r²SCAN+D3(BJ)-ATM predicts that the (010) surface of K2SrCd2O4 (C2/m) (7.4 Å film) has an electron affinity χ of 2.12 eV.
rVV10 predicts that an ultrathin sheet of HfPt2Se3Te3 (Cm) (number of layers: 1) (remark: doubtful) has an electron affinity χ of 4.65 eV.
hybrid DFT (HSE06) predicts that the (100) surface of TlCuBiCl6 (C2) (3.5 Å film) has an electron affinity χ of 5.00 eV.
HSE12s predicts that an ultrathin sheet of RhTeBr (P21/m) (number of layers: 1) has an electron affinity χ of 5.28 eV.
r²SCAN+rVV10 predicts that La2MnNiO6(010) (P21/c) (8.1 Å thick film) has an electron affinity χ of 4.56 eV.
DFT (r2SCAN) gives BaSrTe2(11-20) (R3m) (4.7 Å thick film) an electron affinity χ of 2.07 eV.
hybrid DFT (HSE06) predicts that a slab cut parallel to the (11-20) plane of gadolinium oxide (~7 Å thick, outermost Gd replaced by La) has an electron affinity χ of 0.95 eV.
TASK gives an ultrathin sheet of MnSnSe4 (P2/m) (number of layers: 1) an electron affinity χ of 5.58 eV.